TiAlN2 in R-3m, rhombohedral was studied in DFT-r2SCAN, where its mass density equals 4.79 g/cm^3, its energy relative to competing phases equals 216 meV/atom, its cohesive energy (E_coh) equals 6.03 eV/atom and its DOS at the Fermi level equals 0.32 per eV per atom. Within DFT-r2SCAN, Fe4Zr3Ge4 in Immm, orthorhombic is found to have a mass density of 7.58 g/cm^3, an energy relative to competing phases of 36 meV/atom, a cohesive energy (E_coh) of 5.14 eV/atom and a DOS at the Fermi level of 0.49 per eV per atom.